DFT results

CdIn3Ir2Sr4 (space group Cm)
functional: HSE06
DOS within ~0.4 eV of EF: 0.523 states/eV per atom
enthalpy of mixing ΔH_mix from the C2/m end members Sr2IrCd2 and Sr2IrIn2: 13.19 meV/atom